TASK run on an O vacancy with added H near the interface of amorphous HfO2 on amorphous InGaZn4O7, 6.7 Å into the amorphous InGaZn4O7 from interface 1 (remark: one site in one model; the glass itself may hold the carrier; the passivant doesn't stay bonded at the defect; includes a wider rearrangement of the stack; its depth differs with its charge; the same calculation in HSE06 missed its lab check) finished: (+3/+1) charge transition level above the a-InGaZn4O7 VBM = 1.95 eV
HSE06 run on O-vacancy complex with 2 N in place of 2 neighboring O, near the interface between amorphous Al2O3 and the amorphous InGaZn4O7 beneath it, a-Al2O3 side of interface 1, d = 0.2 Å (remark: one site in one model; one charge is only metastable; the glass itself may hold the carrier; includes a wider rearrangement of the stack; this method missed its lab check) finished: (0/-2) charge transition level above the a-InGaZn4O7 VBM = 3.39 eV, (-1/-2) charge transition level above the a-InGaZn4O7 VBM = 3.29 eV